| formula | symmetry | system | method | remark | ω_max(Γ) [cm^-1] | lab value |
|---|---|---|---|---|---|---|
| VIr | P4/mmm | on the lattice of VNi | hybrid DFT (HSE06) | without LO-TO splitting | 349 | - |
| orthorhombic La2Rh2Sb | Immm | - | PET-OMat-S (machine-learned potential) | without LO-TO splitting | 154 | - |
| rhombohedral Ge2Sc2S2Te3 | R3m | - | r²SCAN+rVV10 | without LO-TO splitting | 355 | - |
| orthorhombic GeTa3C3Sn | Amm2 | - | DFT (PBEsol) | without LO-TO splitting | 641 | - |
| monoclinic ordered Sn0.5Ge0.5 | C2/m | at 2 GPa | PET-MAD-S 1.6 (machine-learned potential) | without LO-TO splitting | 272 | - |
| InSbS3 | Cmc21 | - | r²SCAN+D3(BJ) | without LO-TO splitting | 319 | - |
| rhombohedral Ga5P2As2Sb | R3m | +0.5% biaxial strain in the (10-10) plane | PET-OMAD-S (machine-learned potential) | without LO-TO splitting | 348 | - |
| TaAu | P4/nmm | - | DFT (PBEsol) | without LO-TO splitting | 149 | - |
| trigonal SnTiSSe3 | P3m1 | - | rVV10 | without LO-TO splitting | 313 | - |
| tetragonal Cs3AuI2 | I4/mmm | - | hybrid DFT (HSE06) | without LO-TO splitting | 62 | - |
| hexagonal BaHOCl | P6_3mc | - | SG4 | without LO-TO splitting | 3689 | - |
| rock-salt lead selenide | Fm-3m | +3.6% shear strain between [001] and [110] | DFT (PBEsol) | without LO-TO splitting | 59 | unstrained PbSe (Fm-3m): zone-centre TO phonon = 43.6 cm⁻¹ (far-infrared reflection) |
| LaNiO2 | P4/mmm | -3% biaxial strain in the (100) plane | DFT (PBEsol) | without LO-TO splitting | 650 | - |
| tetragonal ZrNi2B2 | I4/mmm | - | SevenNet-l3i5 (machine-learned potential) | without LO-TO splitting | 693 | - |
| rhombohedral HgAl4Sb4S | R3m | - | DFT (r2SCAN) | without LO-TO splitting | 446 | - |
| monoclinic MgZnCd2Te4 | Cm | - | DFT (PBEsol) | without LO-TO splitting | 258 | - |
| CaMg5Se6 | C2/m | -0.5% biaxial strain in the (100) plane | DFT (PBEsol) | without LO-TO splitting | 316 | - |
| rhombohedral V3IrGeSi3 | R3 | - | DFT (PBEsol) | without LO-TO splitting | 441 | - |
| rhombohedral ordered Sn0.3Ge0.1Si0.6 | R3m | +1.12% shear strain between [0001] and [11-20] | DFT (r2SCAN) | without LO-TO splitting | 464 | - |
| monoclinic C3FN | P2_1/m | - | r²SCAN+D3(BJ) | without LO-TO splitting | 2419 | - |
| orthorhombic Ga3SeP2 | Immm | - | PET-OMat-S (machine-learned potential) | without LO-TO splitting | 242 | - |
| orthorhombic potassium aluminate | Pna2_1 | - | MACE-MPA-0+D3(BJ) (machine-learned potential) | without LO-TO splitting | 887 | - |
| trigonal AcScTeO6 | P312 | +2% uniaxial strain along [0001], other dimensions held | hybrid DFT (HSE06) | without LO-TO splitting | 708 | - |
| trigonal Co2Al3 | P-3m1 | - | SevenNet-l3i5 (machine-learned potential) | without LO-TO splitting | 364 | - |
| orthorhombic CdGePBi | I2_12_12_1 | - | DFT (LDA) | without LO-TO splitting | 324 | - |
| half-Heusler TaPtGa | - | - | DFT (r2SCAN) | without LO-TO splitting | 200 | - |
| trigonal PdAg2I6 | P-31m | - | DFT (PBEsol) | without LO-TO splitting | 157 | - |
| triclinic ordered Al0.5Ga1.5Se3 | P1 | - | DFT (r2SCAN) | without LO-TO splitting | 401 | - |
| tetragonal Hf2WIn | P4/mmm | - | DFT (PBEsol) | without LO-TO splitting | 171 | - |
| orthorhombic CsAu2F3 | Immm | - | DFT (r2SCAN) | without LO-TO splitting | 506 | - |
| tetragonal Ba2ZrSnO6 | I4/m | - | PET-OMAD-S (machine-learned potential) | without LO-TO splitting | 753 | - |
| Li2LuBiTe4 | P2/m | - | DFT (PBEsol) | without LO-TO splitting | 218 | - |